First-principles data

## α-cristobalite SiO2(101) slab terminated by 4.9 single Si–OH groups per nm² of surface, etch step (*CH2)Si(CH3)3 + HF(g) + NH3(g) → *CH3 + NH3(g) + SiF(CH3)3(g) (HF breaking the last Si-C back bond, with NH3 as the proton's relay), 1.63 nm² surface cell
RPBE//r2SCAN+rVV10 results
remark: r2SCAN+rVV10 missed its lab check on barriers; a barrierless path may exist; the saddle covers only part of the step
barrier height ΔE‡ above the adsorbed pre-reaction complex: 2.22 eV
saddle-point energy relative to the separated-reactant asymptote: 1.19 eV
backward barrier from the surface-bound products: 3.02 eV

## fluorinated monoclinic HfO2(-111) surface at a F coverage of 18.3 nm⁻², etch step *HfF4 + HF(g) → *HfF4-F + H (on 1 O) (HF splitting its H-F bond), bonded neighbors of one Hf in the initial state: O (1.96, 1.98, 2.22 Å), F (2.01, 2.05, 2.14, 2.34 Å), lateral cell area 1.31 nm²
HSE06-D3(BJ)//r2SCAN+rVV10 results
remark: not checked against measurements; the surface is metastable, as it has a lower form
barrier height measured from the adsorbed state: 1.37 eV
saddle-point energy relative to the separated reactants: 0.65 eV
reverse barrier (from the adsorbed state): 0.43 eV

## GaN(0001) with 75% of the surface Ga atoms terminated by OH and 25% by H2O, etch step *Ga + *OH + HBr(g) → *Ga-Br + H2O(g) (HBr turning OH into H2O), 1.05 nm² surface cell
ωB97M-V//r2SCAN+rVV10 results
remark: not checked against measurements; a higher saddle may lie on the way; other bonds change too; the polar slab has an unscreened field; the saddle covers only a later part of the step; the saddle may be that of another motion; the surface is metastable, as it has a lower form
activation energy from the initial state: 0.19 eV
saddle-point energy relative to the separated reactants: -0.47 eV

## H-terminated Si(110) except at the reaction site, reaction CH3* + H* → CH4(g) (recombinative desorption) at two top atoms that face each other across a trough (Si-CH3 and Si-H), 1.25 nm² surface cell
HSE06-D3(BJ)//r2SCAN+rVV10 with a CCSD(T) cluster correction results
remark: r2SCAN+rVV10 missed its lab check on barriers
activation energy from the start of the reaction path: 3.31 eV

## β-Si3N4(0001) with 6.0 × 10¹⁴ NH2/cm² and 6.0 × 10¹⁴ NH/cm², etch step (*N)SiF3 + HCl(g) + NH3(g) → *NH + NH3(g) + SiClF3(g) (HCl breaking the last Si-N back bond, with NH3 as the proton's relay; once the site has reacted with 2 HF), 1.50 nm² surface cell
r2SCAN+rVV10 results
remark: this method missed its lab check on barriers; a higher saddle may lie on the way; a proton is already shared or passed in the adsorbed state
barrier height ΔE‡ above the adsorbed pre-reaction complex: 1.29 eV
overall barrier height (greatest energy of any state above any preceding one, desorption steps included): 1.62 eV